DFT results

We ran r2SCAN on Ca3YSc8O16 [Pm] and found that its E_f is -3.68 eV per atom.

We ran r²SCAN+rVV10 on half-Heusler LiMgSb [F-43m] and found that its E_f is -0.47 eV per atom.